Calculated properties

Within r2SCAN+D3(BJ), a freestanding sheet of ordered GaSe$_{0.25}$S$_{0.75}$ in C2/m, #12 (2-layer-thick film) is found to have a conduction-band effective mass of 0.24 m0.